Simulation summary

Within rev-vdW-DF2, the band of the Si-O stretch of OH bonded to Si (mixed with the bend of OH bonded to Si; motion of the slab's own bonds; the lower in wavenumber of 2 such; one mode per cell) at the reacting site before the step O-HfCl3* + Me2NNH2 → O-HfCl2(NHNMe2)* + HCl (earlier: HfCl4 binds at O-H and loses Cl as HCl) on (101) surface of α-cristobalite SiO2 with 4.9 Q³ silanols/nm² (cell covering 1.6 square nanometres) is found to have a mean length of the stretching bonds of 1.642 Å.